Computed values

cubic Co4AgSe8 (F-43m, no. 216)
functional: PBEsol
Poisson's ratio (Hill average): 0.397
longitudinal speed of sound in a polycrystal: 3.647 km/s
transverse speed of sound in a polycrystal: 1.508 km/s
elastic Debye temperature: 190.3 K

elpasolite Cs2NaUCl6
functional: PBEsol
Poisson's ratio (Hill average): 0.282
longitudinal speed of sound in a polycrystal: 2.910 km/s
transverse speed of sound in a polycrystal: 1.604 km/s
elastic Debye temperature: 167.8 K

cubic SrPd4Ag (F-43m, no. 216)
functional: HSE12s
Poisson's ratio (Hill average): 0.369